Simulation summary

dinickel boride in I4/mcm, C$_{B}$ center, 1/8 substitution by DFT-PBEsol → energy of substitution 2.21 eV